Task: estimate the r²SCAN result for the (102) surface of Ca2Sn (Pnma).
Answer: surface energy γ 0.75 J/m²